First-principles data

Q: What does r2SCAN+rVV10 give for C7H9Cl3GaN in P-1?
A: The splitting of the top two valence bands is 0.02 eV.

Task: estimate the r2SCAN meta-GGA result for Na3B3O5(OH)2 in Pnma.
Answer: splitting of the top two valence bands 0.00 eV

Q: What does r2SCAN+rVV10 give for orthorhombic LiTlThSe₃ in Cmcm?
A: The splitting of the top two valence bands is 0.03 eV.

Task: estimate the r2SCAN meta-GGA result for orthorhombic Na₄CaH₆ in Cmcm.
Answer: splitting of the top two valence bands 0.00 eV

Task: estimate the r2SCAN+rVV10 result for Sn3Te2I2 in C2/m.
Answer: splitting of the top two valence bands 0.61 eV

Q: What does r2SCAN meta-GGA give for tetragonal K₂RaF₄ in I4₁/amd?
A: The splitting of the top two valence bands is 0.00 eV.

Task: estimate the r2SCAN meta-GGA result for cubic CaZrF₆.
Answer: splitting of the top two valence bands 0.00 eV

Q: What does r2SCAN+rVV10 give for monoclinic CsRb₂AlS₃ in C2/m?
A: The splitting of the top two valence bands is 0.01 eV.